1. MoAl (Pmma): PBEsol min. optical phonon freq. at Γ (imag. as negative) 46.98 1/cm
2. cubic MgTiAuPd (F-43m): rVV10 N(E) within ~0.2 eV of E<sub>F</sub> 0.905 states/eV per atom, mean carrier speed at the Fermi energy 3.517 10⁵ m/s, isotropic shear modulus μ (Hill approximation) 38.69 GPa, modulus of elasticity (Hill average) 104.8 GPa, c<sub>11</sub> 149.6 GPa, c<sub>12</sub> 104.6 GPa
3. trigonal Mg<sub>3</sub>RhCu<sub>2</sub> (P-3m1): PBEsol ρ(300 K) 7.8 μΩ·cm
4. monoclinic NiNb (P2<sub>1</sub>/m), cell parameters taken from NiHf: BEEF-vdW N(E) within ~0.2 eV of E<sub>F</sub> 1.250 states/eV per atom, mean carrier speed at the Fermi energy 1.779 10⁵ m/s
5. hexagonal SiC (P-6m2), +0.5% uniaxial strain parallel to [11-20]: r2SCAN+rVV10 strain energy 0.527 meV per atom, uniaxial tensile stress (negative in compression) 2.429 GPa
6. LaScSe2 (R3m): PET-MAD-S 1.6 (machine-learned potential) c<sub>44</sub> 54.34 GPa, Poisson's ratio (Hill) 0.275, longitudinal wave speed c<sub>L</sub> in a polycrystal 4.729 km s⁻¹, polycrystalline shear wave velocity 2.635 km s⁻¹, Debye temperature from elastic constants 300.7 K
7. monoclinic SeOF<sub>2</sub> (P2<sub>1</sub>/m), under an applied pressure of 1 GPa: HSE06+D3 min. optical phonon freq. at Γ (imag. as negative) 58.30 1/cm
8. LaTaSi (P4/nmm): r2SCAN calculated bandgap 0.00 eV